Calculated properties

At the PBEsol on rescaled r2SCAN geometries (VASP) level, S on Al's site at the coherent twin boundary on (111) in aluminium [Fm-3m] (relative to its site in the bulk) (remark: not checked against measurements; a lower structure may be missing) shows a relative energy of the site with local hexagonal stacking at a distance of 0.0 Å from the middle of the fault of -0.165 eV and an E_site at d = 2.3 Å from the fault center (cubic layer) of -0.051 eV.
According to HSE06 on r2SCAN geometries (VASP), interstitial Cu at the I2 stacking fault on (0001) in cadmium(II) selenide [P6_3mc] (charge +1, relative to its lowest site in the bulk on the polar fault's lower-energy side) (remark: not checked against measurements; uncertain by about 0.01 eV from the potential step across the fault) has a site energy E_site for a position adjacent to 3 Se and offset 1.6 Å from the middle of the fault toward the anion-polar face of -0.015 eV.
According to r2SCAN (VASP), O on P's site at the intrinsic stacking fault on (111) in aluminium phosphide [F-43m] (charge +1, relative to its site in the bulk on the polar fault's lower-energy side) (remark: not checked against measurements; uncertain by about 0.005 eV from the potential step across the fault) has a site energy at 0.4 Å from the fault center toward the anion face (hexagonal stacking) of 0.008 eV, a site energy at 2.8 Å from the fault center toward the cation face (hexagonal stacking) of -0.033 eV, a segregation energy E_seg (negative if favorable) in locally cubic stacking, 3.6 Å from the fault center on the anion-face side of 0.082 eV, a site energy ΔE in a cubic stacking environment, 5.9 Å from the centre of the planar defect towards the cation-terminated face of -0.015 eV and a segregation energy E_seg (negative if favorable) in locally cubic stacking, 9.9 Å from the fault center on the anion-face side of 0.069 eV.
According to HSE06 on r2SCAN geometries (VASP), interstitial Na at the coherent twin boundary on (111) in BP [F-43m] (a rotation twin, charge +1, relative to its lowest site in the bulk on the polar fault's lower-energy side) (remark: not checked against measurements; uncertain by about 0.005 eV from the potential step across the fault) has a relative defect energy ΔE at a site with 3 boron and 3 phosphorus neighbours, 0.1 Å from the fault mid-plane on the anion-face side of -0.981 eV.